First-principles data

| Compound | Space group | Case | Theory | Remark | Result |
|---|---|---|---|---|---|
| Cu2 Ga1 La1 Sn1 | P4/nmm, tetragonal | point defect Ga_{Sn}^{×}, 30-site supercell | PBEsol | - | mean density of states in a window of roughly ±0.4 eV centred on EF 0.476 states/eV per atom |
| Au2 Ba1 Ca1 | P4/mmm, tetragonal | - | PBEsol | - | E_form -0.70 eV atom⁻¹ |
| Fe3 Ir1 (100) surface | Pmmn, orthorhombic | d_slab = 6.0 Å | r2SCAN | doubtful | surface energy per unit area 2.14 J m⁻² |
| N5 Ta1 W4 | P-6m2, hexagonal | point defect Vac_{W}^{×} (site 1 of 2), 40-atom supercell, elemental reference states | PBEsol | - | E_f -1.37 eV |
| Al2 Rh1 Ta1 (110) surface | P4/mmm, tetragonal | d_slab = 4.1 Å | PET-MAD-S 1.6 (machine-learned potential) | - | surface energy per unit area 2.06 J m⁻² |
| Mg2PdSn2 | I41/amd | - | r2SCAN+rVV10 | doubtful: it includes the strain energy of another functional's geometry | E_form -0.40 eV atom⁻¹ |
| C1 N2 Nb2 Ti1 (110) surface | I4/mmm, tetragonal | d_slab = 4.3 Å | HSE06 | - | theoretical bandgap energy 0.00 eV |
| Cl2 Cu1 K1 | - | slab model of the (11-20) surface, thickness: approx. 10 Å, indexing: ordered cell, substitution: Na for outermost K | HISS | - | electron affinity χ 1.96 eV |
| copper(III) fluoride | P6322, hexagonal | point defect Cd_{Cu}, 1/6 substitution | PBEsol+U | doubtful: a missing or small moment may come from starting with too little spin, or none | M_tot per cell 0.000 Bohr magnetons; maximum local spin moment 0.000 Bohr magnetons |
| Pt1 Rh1 Sc1 Y1 (110) surface | P4mm, tetragonal | d_slab = 7.0 Å | HSE12s | - | WF 3.61 eV |
| Au1 Cu3 Pd1 Pt1 | I4/mmm, tetragonal | - | PBEsol | - | mean atomic volume 13.5 Å³/atom |
| Ta2Ir2AlSb | I-42d | (110) surface, 6.4 Å film | LDA | doubtful: it includes the strain energy of another functional's geometry | surface energy per unit area 2.44 J m⁻² |
| Au4 Ba3 Mg4 | Immm, orthorhombic | point defect Vac_{Au}^{×} (next to 3 Ba and 6 Mg), 33-atom supercell, elemental reference states | PBEsol | - | E_f 1.98 eV |
| Cu9 Ga2 Zn1 | P4/mmm, tetragonal | point defect Cu_{Ga}^{×}, 48-atom supercell, elemental reference states | PBEsol | - | E_f 0.42 eV |
| platinum(II) sulfide | P42/m, tetragonal | point defect Ge_{S}, 1/16 substitution | GFN1-xTB (tight binding) | doubtful: this method may have relaxed the cell to another structure than the given one | theoretical highest occupied to lowest unoccupied eigenvalue gap 0.000 eV |
| Hf2GaAl3 | R-3m | neutral Hf-on-Ga antisite, 24-atom cell | rev-vdW-DF2 | - | mean density of states in a window of roughly ±0.4 eV centred on EF 0.479 states/eV per atom |